Calculations on TaMoRu₂Au₂ [#38] with DFT-LDA (remark: doubtful: it includes the strain energy of another functional's geometry) yield a ΔE_mix vs. I4mm TaRuAu and I4mm MoRuAu of 13.11 meV per atom.